Task: estimate the MGGAC result for Ti3Ru3Si2Ge (P-6, no. 174).
Answer: average DOS within approximately ±0.2 eV of the Fermi level 0.580 states/eV per atom

Q: What does r²SCAN give for Nb3Au (Pm-3n) (+0.75% uniaxial strain along [001])?
A: The average DOS within approximately ±0.2 eV of the Fermi level is 1.436 states/eV per atom, the E_strained − E_unstrained is 0.779 meV atom⁻¹ and the uniaxial stress σ (positive in tension) is 2.152 GPa.

Task: estimate the PBEsol result for ScRu2 (Fd-3m, no. 227).
Answer: average DOS within approximately ±0.2 eV of the Fermi level 1.042 states/eV per atom, G_Hill 46.30 GPa, modulus of elasticity (Hill average) 129.3 GPa, C11 239.2 GPa, C12 193.0 GPa and C44 73.51 GPa

Q: What does PBEsol+SOC give for FeRh (Pmma) (remark: not the ground state)?
A: The average DOS within approximately ±0.2 eV of the Fermi level is 1.570 states/eV per atom, the highest spin magnetic moment among all atomic sites is 1.993 μ_B and the largest orbital moment magnitude on any atom is 0.073 μ_B.
In experiments on FeRh (CsCl type, Pm-3m), the ordered moment is 3.17 μB (for Fe, ferromagnetic state above 320 K, near-equiatomic).